## tetragonal silver magnesium indium selenide Ag2MgInSe4 (space group I-4, no. 82)
r2SCAN+rVV10 results
plasma frequency: 2.04 eV
rms Fermi velocity: 2.27 ×10⁵ m/s
resistivity times mean free path: 29.9 ×10⁻¹⁶ Ω m²
lowest plasma frequency: 2.01 eV
highest plasma frequency: 2.10 eV
resistivity times mean free path along best axis: 28.7 ×10⁻¹⁶ Ω m²